Simulation summary

tetragonal PbGaI5 (P4/n, tetragonal); r2SCAN+rVV10; energy of formation -0.59 eV/atom
tetragonal AcTeSe (P4/nmm, tetragonal); LDA; energy of formation -1.66 eV/atom
tetragonal PrPt2B2C (I4/mmm, tetragonal); r2SCAN+rVV10; energy of formation -0.70 eV/atom
tetragonal Hf17Pd17Sn16H4 (I-4, tetragonal); r²SCAN; energy of formation -0.69 eV/atom
Ruddlesden-Popper Sr2TiO4; r²SCAN; energy of formation -3.35 eV/atom; vs expt.: formation enthalpy = -2309.2 kJ/mol (298 K)
monoclinic SeBr2Cl2 (P2/c, monoclinic); r2SCAN+rVV10; energy of formation -0.32 eV/atom
hexagonal NaCu5S3 (P6322, hexagonal); r²SCAN; energy of formation -0.45 eV/atom
cubic CaScTcH6 (F-43m, cubic); r²SCAN; energy of formation -0.60 eV/atom
tetragonal KRhGe (P4/nmm, tetragonal); optB88-vdW; energy of formation -0.46 eV/atom
cubic Mg3CAs (Pm-3m, cubic); r²SCAN; energy of formation -0.15 eV/atom
TlHf2N3 (R-3m); r2SCAN+rVV10; energy of formation -1.36 eV/atom
tetragonal ThPd2Si2 (I4/mmm, tetragonal); GGA-PBEsol; energy of formation -1.00 eV/atom
rhombohedral RbInO2 (R-3m, rhombohedral); r²SCAN; energy of formation -1.72 eV/atom
rhombohedral BaPtCl6 (R-3m, rhombohedral); r2SCAN+D3; energy of formation -1.55 eV/atom; vs expt.: BaPtCl6 (phase not stated): formation enthalpy = -1180 kJ/mol (single crystal, 298 K)
hexagonal NaCa4Be5Si5 (P-6m2, hexagonal); GGA-PBEsol; energy of formation -0.24 eV/atom
orthorhombic BaTiO3 (Cmc21, orthorhombic); r2SCAN+rVV10; energy of formation -3.48 eV/atom; vs expt.: BaTiO3 (P4mm): formation enthalpy = -1659.8 kJ/mol, or -3.4405 eV/atom (298 K)
tetragonal ThOsBe (I41md, tetragonal); r2SCAN+rVV10; energy of formation -0.24 eV/atom
NaBa3SiSb (P21/m); r2SCAN+rVV10; energy of formation -0.73 eV/atom
monoclinic Al2Te3 (Cc, monoclinic); r²SCAN; energy of formation -0.55 eV/atom; vs expt.: Al2Te3 (phase not stated): formation enthalpy = -319 kJ/mol, or -0.6612 eV/atom
Sc2ZrO5 (P-1); LDA; energy of formation -3.83 eV/atom
HoAgZn2 (Fm-3m); GGA-PBEsol; energy of formation -0.31 eV/atom
monoclinic TiGe2O6 (C2, monoclinic); r²SCAN; energy of formation -2.24 eV/atom
Ti(SeO3)2 (P21/c); r²SCAN; energy of formation -1.63 eV/atom
Al(SeH)Se (Pma2); r2SCAN+D4; energy of formation -0.62 eV/atom